BaAg₄As₂ [No. 136] / r²SCAN+SOC / density of states within about 0.4 eV of the Fermi level: 0.208 states/eV per atom